Compound  Symmetry  Case  Theory  Remark  Result
MoRh3Al2  P4/mmm  (110) surface, 8.1 Å film  WC  doubtful: it includes the strain energy of another functional's geometry  E_surf 2.35 J/m2
YPt4Ge  -  (001)-oriented film, about 14 Å thick (on the ordered crystal's own axes)  MVS  -  density of states within about 0.2 eV of the Fermi energy 0.367 states/eV per atom
SnAu2F8  P-1  -  r2SCAN+D3(BJ)-ATM  doubtful  electron effective mass m* 3.66 m_e
Ti7WO16  P1  -  SevenNet-0 (machine-learned potential)  -  bulk modulus B 159 GPa
indium vanadate (InVO4)  Cmcm  point defect Na_In, 1 in 6  GGA-PBEsol  -  substitution energy E_sub 4.09 eV
InGa3Te2Se2  Cm  -  MS0  -  computed band gap Eg 0.60 eV
Sr2Au2Bi  -  (110)-oriented film, about 14 Å thick (on the ordered crystal's own axes), with La for the outermost Sr  r²SCAN  doubtful  electron work function 2.86 eV
BaBOF3  P21/c  point defect Ge_B, 1 in 8  HSE  -  a 4.724 Å; b-axis lattice constant 15.98 Å; unit-cell edge length c 4.424 Å; ⟨d⟩ from the doped site to its 4 NNs 1.846 Å; volumetric strain based on volume per atom 3.902 %
RuZn6  Fm-3m  -  BEEF-vdW  -  density of states within about 0.4 eV of the Fermi energy 0.352 states/eV per atom
Sc2InN3  Pmmn  (0 1 0) slab, 9.1 Å film  HSE12  -  computed Eg (direct) 2.902 eV
Sr3CoC3N3  P63/m  (0001) slab, 8.0 Å film  r²SCAN  -  computed Eg (direct) 0.728 eV
Cr8Ru5  R-3m  (10-11) slab, 3.9 Å film  HSE  -  electron work function 4.46 eV